Calculated properties

[r2SCAN meta-GGA] diamond cubic Si (Fd-3m), Pt on Si's site next to interstitial O, net spin 0 μB at charge 0 and 1 μB at charge -1 (remark: such barriers missed their lab check, and real ones can be far lower): classical capture barrier from the configuration-coordinate curves (electron capture at charge 0) = 0.00 eV, Marcus capture barrier (electron capture at charge 0) = 0.00 eV, Marcus capture barrier (hole capture at charge -1) = 0.98 eV
[rev-vdW-DF2] pristine Cu(110), ordered monolayer of the thiol C4H10S (R-SH → RS* + ½ H2, R = butyl), 4.46 molecules per nm², 2 per cell (remark: this kind of calculation missed its lab check; without the metal adatoms that real thiolates bind): monolayer thickness (from the uncoated surface's top atom to the molecules', not counting H) = 5.6 Å
[DD-r²SCAN] wurtzite AlN (P63mc), H–B defect pair (H_{i}–B_{Al}), net spin 0 μB at charge +1 and 1 μB at charge 0 (remark: one charge is never the lowest (negative U); such barriers missed their lab check, and real ones can be far lower): classical capture barrier from the configuration-coordinate curves (electron capture at charge +1) = 0.58 eV, Marcus capture barrier (electron capture at charge +1) = 0.10 eV, classical capture barrier from the configuration-coordinate curves (hole capture at charge 0) = 2.39 eV
[r2SCAN meta-GGA] amorphous Ga-Zn oxide (Ga:Zn = 1:1), Zn atom (bonded to 4 O; 3.85 Å from the defect) at interstitial H (charge +1; as a hydroxyl; nearest metals Ga at 2.4 Å, Zn at 2.5 Å, Ga at 2.6 Å, Zn at 3.1 Å and Zn at 3.1 Å) (remark: such values missed their lab check; a learned potential made the glass; includes a lasting rearrangement of the glass): quadrupole coupling C_Q of ⁶⁷Zn = -31.2 MHz, field-gradient asymmetry η = 0.41
[r2SCAN meta-GGA] B1 MgO, Rh incorporated on the Mg sublattice, net spin 1 μB at charge +2 and 0 μB at charge +1 (remark: from an extrapolated curve; such values missed their lab check): relaxation energy (charge +2, from the geometry of charge +1) = 0.92 eV, Huang Rhys factor (charge +2, from the geometry of charge +1) = 12
[PBEsol ΔSCF on r²SCAN geometries] rhombohedral LaAlO3 (R-3c), N–N defect pair (N_{O}–N_{O}), charge 0, atom: Al with 4 O at 1.81 to 1.97 Å and 2 N at 1.86 to 1.89 Å, 1.9 Å from the defect (remark: such values missed their lab check, which had only other elements): core-level Al 2p binding-energy shift (relative to the perfect crystal) = -0.76 eV
[a mean-field microkinetic model on rev-vdW-DF2 (worse than guessing on published processes)] thermal ALD of CuAl2 on Al-terminated θ-CuAl2(001) from Cu(acac)2, then AlI3, then H2, doses: 10 Pa for 2 s then 100 Pa for 10 s then 100 Pa for 10 s, with 5 s purges, acac: acetylacetonate (remark: this model missed its lab check; the precursor already loosens a ligand as it lands; the model has no sink for the precursor's carbon, so any that stays limits growth; saturation is unsure, as dense layers rebuild the surface; no growth of CuAl2; that may be false, as this functional puts deposition too far uphill): net Al growth per cycle (400 °C) = -0.0054 atoms/nm²
[DFT (PBEsol)] α-cristobalite SiO2(101) slab bearing 4.9 single silanols (≡Si-OH) per square nanometer of surface, band of the antisymmetric C-H stretch of CH3 bonded to Si (6 modes per cell) at the reacting site before the step O-SiMe3* + InMe3 → O-InMe2* + SiMe4 (earlier: SiMe3(NMe2) binds at O-H and loses NMe2 as HNMe2), 1.6 nm² cell (remark: not checked against measurements): infrared intensity (per cell, field normal to the surface) = 7.7 km/mol
[RPBE//r²SCAN+rVV10] Ge(100)-(2×1), with one OH and one H on each dimer, and every OH on the same side of the row, etch step (*Ge)2(*GeH)Ge(OH) + HF(g) + HF(g) → (*Ge)2GeF(OH) + *GeH2 + HF(g) (HF breaking the Ge-Ge dimer bond, with a second HF as the proton's relay), at the Ge that starts bonded to O at 1.80, Ge at 2.44, Ge at 2.45 and Ge at 2.51 Å, whose 2.51 Å bond breaks, 1.28 nm² cell (remark: r2SCAN+rVV10 missed its lab check on barriers; the relay never takes the proton): activation barrier (from the adsorbed state) = 1.67 eV, transition-state energy (relative to the separated reactants) = 0.73 eV, reverse barrier (from an intermediate) = 1.26 eV
[LDA on r²SCAN+rVV10 geometries] a shorted capacitor of polar (Pca21) HfO2 (001) between Mo(110) electrodes, 8 cation planes thick, bcc Mo strained to fit the film, abrupt single-domain model, polarization counted from cubic fluorite, with 1 O removed for each outermost cation at its top interface (remark: not checked against measurements): difference between the polarities in the two interfaces' mean electron barrier (polarized up minus down) = -0.73 eV
[LAK ΔSCF on r²SCAN geometries] amorphous Ga-Zn oxide (Ga:Zn = 1:2), O atom (of a hydroxyl; neighbours Zn at 2.00 Å (which has 4 O), Zn at 2.05 Å (4 O), Zn at 2.34 Å (5 O); H at 0.981 Å; 0.98 Å from the defect) at interstitial H (charge +1; as a hydroxyl; nearest metals Zn at 2.3 Å, Zn at 2.4 Å, Ga at 2.6 Å, Zn at 2.7 Å and Zn at 3.1 Å) (remark: a learned potential made the glass; includes a lasting rearrangement of the glass; without the cell's charged background, about 0.2 eV higher per unit of positive charge): core-level O 1s binding-energy shift (relative to its element's mean in the defect-free film) = 1.30 eV
[RPBE-D3//r²SCAN+rVV10] OH on graphite(0001), coverage 0.77 per nm², intact (remark: not checked against measurements): adsorption energy (negative if bound) = -0.58 eV
[TASK on r²SCAN geometries] Ga-site-doped GaP (F-43m) with 7.7×10²⁰ In atoms per cm³ (3.12% of that sublattice), periodic array of neutral dopants, at the undoped r2SCAN lattice, no spin-orbit coupling (remark: not checked against measurements): band velocity relative to the undoped band's (corrected for the array's band folding, conduction band, at the level that one electron per dopant would reach) = 0.99, spectral weight kept by the unfolded band (conduction band, at the level that one electron per dopant would reach) = 98 %, share of the band on In (conduction band, at the level that one electron per dopant would reach) = 1.4 %, share of the band on the replaced atom before doping (conduction band, at the level that one electron per dopant would reach) = 1.9 %
[ωB97M(2) with measured sublimation enthalpies] reaction Ir(CH2CHCHCH2)Cp(g) + 4/3 O3(g) → Ir(s) + CpH(g) + 5/6 CH2CHCHCH2(g) + 2/3 CO2(g) + 4/3 O2(g) (remark: the same calculation in ωB97M-V missed its lab check): reaction enthalpy at 298 K = -4.77 eV
[rev-vdW-DF2] ligand-release step Mo((CH3)3CN)2(N(CH3)2)2_ads → Mo((CH3)3CN)(N(CH3)2)2_ads + (CH3)3CN_ads on B-precovered Mo(321) (16.2 B per nm²), 1.67 nm² cell (remark: this method missed its lab check on clean surfaces' barriers; the barrier may be far too high, as the path may not begin at the reactant's lowest pose; the surface itself rearranges; only an estimate, as no saddle converged; the clean surface's value is doubtful): energy of the transition state less that on the clean surface, both relative to the gas = 1.00 eV
[harmonic transition-state theory on optB88-vdW//rev-vdW-DF2] elementary step *AlH(N(CH3)2) → *AlH + *N(CH3)2 on the Al termination of NiAl(100) (remark: the same calculation in rev-vdW-DF2 missed its lab check on barriers): log10 of the forward rate constant in s⁻¹ (200 °C) = 6.4, log10 of the forward rate constant in s⁻¹ (300 °C) = 7.6, log10 of the forward rate constant in s⁻¹ (400 °C) = 8.5, log10 of the backward rate constant in s⁻¹ (300 °C, per site at unit coverages) = 4.1
[PBEsol on r²SCAN geometries] tetragonal Ru2Al3 (I4/mmm), vacancy-mediated Cu diffusion, on Ru's site, paired with a vacancy of Ru (remark: not checked against measurements): solute-vacancy binding energy (positive if they attract) = 0.33 eV
[PBEsol ΔSCF on r²SCAN+rVV10 geometries] HfO2 (amorphous, 6.7 surface OH per nm²), C atom (in C12H29N3Ta; bonded to 2 H, N and C; one of 4 alike) of the adsorbed product of the step O-H* + Ta(NtBu)(NEt2)3 → O-Ta(NtBu)(NEt2)2* + HNEt2, coverage 0.84 per nm² (remark: its lab check passed, but had no case like this; one small patch, and a learned potential made the glass; the product may have lower forms): core-level C 1s binding energy (from the vacuum level of the adsorbate-free surface, calibrated to one measured line) = 289.96 eV
[RPBE] Cu diffusion along the fcc-Rh (001) Σ5 twist grain boundary (remark: the same calculation in r2SCAN missed its lab check): migration barrier of the pair of substitutional Cu and a vacancy on Rh sites (along [310]) = 0.46 eV, migration barrier of the pair of substitutional Cu and a vacancy on Rh sites (along [-130]) = 0.46 eV
[HSE06 hybrid DFT] tetragonal BaTiO3, Cd incorporated on the Ba sublattice (remark: the perfect host is probably unstable at 0 K; the carriers may be the host's own; a charge may not be stable; the host's gap is unsure): transition level above valence band (+2/0) = 0.66 eV, transition level below conduction band (+2/0) = 2.69 eV
[rev-vdW-DF2] the reaction N2H4* → NH2NH* + H* on Ru(10-15) precovered with 1.8 (EtCp) per nm², 1.69 nm² cell (remark: this method missed its lab check on clean surfaces' barriers): activation barrier from the adsorbed reactant = 0.62 eV, reverse activation barrier from the separately adsorbed products = 1.61 eV
[LAK on r²SCAN geometries] amorphous multicomponent oxide with In, Ga and Zn cations in a mole ratio of 1:4:1, O atom (bonded to 3 Ga; 3.16 Å from the defect) at interstitial H (charge -1; as a hydroxyl; nearest metals Ga at 2.3 Å, Ga at 2.5 Å, Ga at 2.5 Å, Ga at 2.6 Å and Ga at 2.7 Å) (remark: such values missed their lab check; a learned potential made the glass; it may ionize in a larger cell; metals trap two of the electrons, and in HSE06 such forms are almost never as stable as charge +1): quadrupole coupling C_Q of ¹⁷O = 4.39 MHz
[RPBE//r²SCAN+rVV10] β-ZrF4(100) with one added ZrF4 unit, reaction Zr* + F* + Hacnac(g) → Zr(acnac)* + HF(g) (acnac = 4-iminopent-2-en-2-olate) at the added Zr atom (originally bonded to 6 F), 1.54 nm² cell (remark: not checked against measurements): reaction energy of the ligand's uptake = 0.01 eV
[LAK on r²SCAN geometries] amorphous InGaZnO4 with a low mass density of 5.24 g cm⁻³, O atom (bonded to 1 In, 2 Ga and 1 Zn; 2.99 Å from the defect) at interstitial H (charge +1; as a hydroxyl; nearest metals Ga at 2.4 Å, Ga at 2.6 Å, In at 2.8 Å, In at 3.1 Å and Zn at 3.3 Å) (remark: such values missed their lab check; a learned potential made the glass; includes a lasting rearrangement of the glass): quadrupole coupling C_Q of ¹⁷O = -2.08 MHz
[rev-vdW-DF2] the reaction acac* + CH3CH2OH* → Hacac* + CH3CH2O* on Pt(111), Hacac: acetylacetone (enol), acac: acetylacetonate (remark: not checked against measurements): reaction energy (each species adsorbed separately) = 0.15 eV
[harmonic transition-state theory on RPBE//rev-vdW-DF2] reaction Ru(C6H6)(chd)* → Ru(C6H6)* + chd* on Al-terminated RuAl(100) precovered with 14.9 Al per nm², 1.61 nm² cell, chd: 1,3-cyclohexadiene (remark: the barrier may be too high, as the path starts above the reactants' lowest state; the layer is metastable; no saddle, and the path may rise further; may be too fast, as any rise to the separated fragments isn't counted): log10 of the reaction probability per collision from the gas (300 °C) = -31.8
[DFT (PBEsol)] bcc Fe (Im-3m), Zn on Fe's site (remark: the same calculation in RPBE missed its lab check): isotropic principal value of the elastic dipole (positive if it expands the crystal) = 1.9 eV
[B3LYP-D4/C-PCM] the sixth transition state in the aqueous cleavage of the Si-N bond of Si(NHSiH3)F2-NHSiH3 (a cluster model of silicon nitride) by two HF, 3 further explicit waters, etchant at 1 mol/L, its parts already together, associative path; at this point: Si-N breaks: Si-N distance (bond to the leaving group) = 3.190 Å, magnitude of the imaginary frequency = 55 cm-1
[HSE06 on r²SCAN geometries] amorphous oxide of In and Ga in the atomic ratio 1:5, O atom (bonded to 3 Ga; 3.88 Å from the defect) at an O vacancy holding one H (charge +1; as H on metal; the missing O was bonded to 4 Ga; nearest metals Ga at 1.9 Å, Ga at 2.2 Å, Ga at 2.3 Å, Ga at 2.5 Å and Ga at 3.3 Å) (remark: such values missed their lab check; a learned potential made the glass): quadrupole coupling C_Q of ¹⁷O = 5.80 MHz
[r2SCAN meta-GGA] Ni at the coincidence interface of Mo(110) with Ta-terminated WC-type TaN(0001), most stable site, one solute atom per 1.05 nm², matched at 15:14 surface cells, rotated by 0.4°, TaN strained by 1.4% and -0.7% (remark: an idealized interface, with no sites tried inside the TaN): shortest Ni-Mo distance from the solute = 2.62 Å, shortest Ni-Ta distance from the solute = 2.70 Å, Bader charge of the Ni solute = -0.62 e, Hirshfeld magnetic moment of the Ni solute = 0.00 μB, Voronoi volume of the Ni solute = 15.9 Å³
[r²SCAN+rVV10] hydrogenated amorphous silicon carbide (SiC:H) with 42% H (modelled as Si40C44H60), reaction Si-Si + CH3OH → Si-OCH3 + H-Si of one molecule with one Si-Si bond, at one 2.47 Å bond picked as typical, with the attacked Si bonded to 3 C and 1 Si, and the leaving Si to 3 C and 1 Si at angles of 94°, 119° and 126° to the bond (remark: the glass is a bond-switching model): zero-point correction to the energy of the molecule beside the bond before it reacts (relative to the free gas and the empty glass) = 0.13 eV, zero-point correction to the transition-state energy (relative to the free gas and the empty glass) = -0.02 eV, zero-point correction to the reaction energy (from the free gas and the empty glass) = 0.09 eV
[LAK on r²SCAN geometries] amorphous oxide of Ga and Zn in the atomic ratio 2:1, O atom (bonded to 2 Ga and 1 Zn; to 2 Ga and 2 Zn without the defect; 2.56 Å from the defect) at interstitial H (charge -1; as a hydroxyl; nearest metals Ga at 2.5 Å, Zn at 2.5 Å, Zn at 2.5 Å, Zn at 2.6 Å and Ga at 2.7 Å) (remark: such values missed their lab check; a learned potential made the glass; metals trap two of the electrons; includes a lasting rearrangement of the glass): quadrupole coupling C_Q of ¹⁷O = 3.90 MHz